PBEsol+U run on Na3In2CoO6(010) [C2/m], 9.4 Å thick film (remark: doubtful: it includes the strain energy of another functional's geometry) finished: surface energy = 1.4 J/m²
PBE run on HfZrH4 [C2/m] finished: lattice constant a = 5.580 Å, lattice constant b = 3.513 Å, lattice constant c = 5.601 Å
PBEsol run on Mo4GaS8(001) [F-43m], 14.5 Å thick film finished: net moment = 0.0 μB per atom
PBE run on Ni7Si4 [P-6m2], Ga-for-Si substitution (11-fold site), dopant: Ga, 8.33% (remark: doubtful: the average over energy may be far from the value at the Fermi level itself, and can even change the other way) finished: density of states within about 0.4 eV of the Fermi level = 0.527 states/eV per atom
PBEsol run on Al3InSb4 [Pm-3m] finished: density = 5.827 g/cm³, mean distance to the nearest neighbour = 2.897 Å, lattice constant a = 5.795 Å, mean distance from In to its 6 nearest neighbours = 2.897 Å, mean distance from Al to its 6 nearest neighbours = 2.897 Å
PBE run on Ni2AsBi [P-6m2] (remark: doubtful: it includes the strain energy of another functional's geometry) finished: energy of formation = 0.0 eV per atom
PBE run on PbSiGe2(11-20) [R3m], 4.2 Å thick film finished: surface energy = 0.5 J/m²
r²SCAN run on Hf2Au(001) [I4/mmm], 11.6 Å thick film (remark: doubtful: it includes the strain energy of another functional's geometry) finished: surface energy = 3.0 J/m²
PBEsol run on sinoite (disilicon dinitride oxide), (010) surface plane, 8.3 Å thick film finished: ionization potential = 6.6 eV
r²SCAN run on Pt4GeSi [Cmmm] finished: lattice constant a = 5.620 Å, lattice constant b = 6.071 Å, lattice constant c = 5.638 Å
r²SCAN run on ScInAlN3 [P3m1], neutral vacant Sc site, periodic cell with 24 atoms finished: calculated widest gap near the Fermi level = 1.923 eV, calculated gap between filled and empty levels = 0.000 eV
MACE-MPA-0 (machine-learned potential) run on MgScGaSnN4 [Pm], C-for-N substitution (next to 1 Ga, 2 Mg and 1 Sn), ε_biaxial = +3.6%, strain plane (100) in the ordered-cell basis, doping level 1/16 finished: substitution energy = 2.7 eV